Simulation summary

Within HISS, a neutral vacant Ta site (Va_Ta) (8-fold site) in tetragonal CrTa8 in I4/mmm (simulation box of 27 atoms) is found to have a density of states within about 0.4 eV of the Fermi level of 0.933 states/eV per atom.
Au substituting for Pt (10-fold site) in Pt3Si in Pnma (4.17% Au) was studied in r²SCAN+SOC, where its density of states within about 0.4 eV of the Fermi level equals 0.308 states/eV per atom.
cubic CuPd7 in Fm-3m was studied in DFT (PBEsol) (remark: doubtful), where its density of states within about 0.4 eV of the Fermi level equals 1.393 states/eV per atom.
Neutral Si on the B site (Si_B) in tetragonal BLaMn2Si2 in P4/mmm (simulation box of 24 atoms) was studied in r²SCAN+rVV10, where its density of states within about 0.4 eV of the Fermi level equals 0.428 states/eV per atom, its spin polarisation near the Fermi level equals -27.70 %, its net spin moment of the cell equals 20.57 μB and its largest spin moment on one atom equals 2.819 μB.
Within hybrid DFT (HSE06), tetragonal As2Sc3Te in I4/mmm is found to have a density of states within about 0.4 eV of the Fermi level of 0.285 states/eV per atom.
Within DFT (LDA), face-centered tetragonal In is found to have a density of states within about 0.4 eV of the Fermi level of 0.420 states/eV per atom.
Within DFT (LDA), tetragonal MgNbPt2 in P4/mmm is found to have a density of states within about 0.4 eV of the Fermi level of 0.431 states/eV per atom.
SrCa3Au4 in P4/mmm was studied in DFT (PBEsol), where its density of states within about 0.4 eV of the Fermi level equals 0.605 states/eV per atom.
Within DFT (r2SCAN), a neutral vacant Cu site (Va_Cu) (next to 6 Al and 3 Y) in hexagonal AlCuY in P-62m (simulation box of 27 atoms) is found to have a density of states within about 0.4 eV of the Fermi level of 0.529 states/eV per atom.
A neutral vacant Zn site (Va_Zn) in tetragonal Ba3Mg4Zn4 in I-42m (simulation box of 33 atoms) was studied in r²SCAN+SOC, where its density of states within about 0.4 eV of the Fermi level equals 0.757 states/eV per atom.
Within hybrid DFT (HSE06), Sb on the Sn site (Sb_Sn) (site 1 of 3) in monoclinic ordered Sn0.3Ge0.6Si0.1 in Cm (1 of 9 replaced) is found to have a density of states within about 0.4 eV of the Fermi level of 0.178 states/eV per atom.
Ti on the Hf site (Ti_Hf) in monoclinic Co4Hf2ScSi4 in C2/m (1 of 6 replaced) was studied in DFT (r2SCAN), where its density of states within about 0.4 eV of the Fermi level equals 0.592 states/eV per atom.
Neutral Al on the Au site (Al_Au) (13-fold site) in triclinic Al2Au8Mg in P-1 (simulation box of 33 atoms) was studied in DFT (r2SCAN), where its density of states within about 0.4 eV of the Fermi level equals 0.223 states/eV per atom.
Within BEEF-vdW, trigonal Cu2Eu3P4Zn2 in P-3m1 is found to have a density of states within about 0.4 eV of the Fermi level of 1.500 states/eV per atom, a spin polarisation near the Fermi level of 97.18 % and a largest spin moment on one atom of 6.584 μB.
Pd on the Al site (Pd_Al) in hexagonal AlB2 in P6/mmm (1 of 24 replaced) was studied in HISS, where its density of states within about 0.4 eV of the Fermi level equals 0.110 states/eV per atom.
Within DFT (PBEsol), Ti2Si in P31m is found to have a density of states within about 0.4 eV of the Fermi level of 0.720 states/eV per atom.